Simulation summary

Task: estimate the DFT-PBEsol result for cubic ZrIrCo4 (#216) (under uniaxial strain of +0.5% in the [001] direction).
Answer: net moment 1.0 μB/atom

Task: estimate the DFT (r2SCAN) result for Hf3VCo4 (P4/mmm) (-2% biaxial strain in the (001) plane).
Answer: net moment 0.6 μB/atom

Task: estimate the r2SCAN+rVV10 result for monoclinic CrSeBr (#12) (using the CrTeBr cell parameters).
Answer: net moment 1.0 μB/atom

Task: estimate the DFT-PBEsol result for ZrNi7 (P-6m2) (on the lattice of NbNi7).
Answer: net moment 0.1 μB/atom

Task: estimate the DFT-PBEsol result for trigonal Eu2O3 (#164) (using the Lu2O3 cell parameters).
Answer: net moment 2.4 μB/atom

Task: estimate the DFT (r2SCAN) result for tetragonal CaMn2P2 (#139) (magnetic moments reversed on every other (100) plane).
Answer: net moment 0.0 μB/atom

Task: estimate the hybrid DFT (HSE06) result for USn (R-3m) (+0.8% uniaxial strain along [0001]) (remark: doubtful: it relaxed to a cell whose proportions differ from the given one's by over 8%).
Answer: net moment 1.1 μB/atom

Q: What does SOGGA give for TlRuCrO6 (P312) (remark: doubtful)?
A: The net moment is 0.1 μB/atom.

Task: estimate the r2SCAN+rVV10 result for monoclinic V4Cd5O12 (#15) (using the V4Mn5O12 cell parameters).
Answer: net moment 0.3 μB/atom

Task: estimate the WC result for Co3Ni (P-6m2) (+0.5% biaxial strain in the (0001) plane).
Answer: net moment 1.4 μB/atom

Q: What does DFT-PBEsol give for rhombohedral HoInSe2 (#166)?
A: The net moment is 0.9 μB/atom.

Task: estimate the DFT-PBEsol result for TiAlO3 (R-3) (+1% biaxial strain in the (0001) plane).
Answer: net moment 0.2 μB/atom

Task: estimate the DFT-PBEsol result for rhombohedral V3NiS6 (#148).
Answer: net moment 0.1 μB/atom

Q: What does hybrid DFT (HSE06) give for tetragonal CrAlF6 (#123) (moments aligned ↑↑↓)?
A: The net moment is 0.1 μB/atom.

Q: What does hybrid DFT (HSE06) give for orthorhombic Mg3HfTi2Cu6 (#65)?
A: The net moment is 0.2 μB/atom.

Task: estimate the DFT-PBEsol result for rutile VO2 (P42/mnm).
Answer: net moment 0.3 μB/atom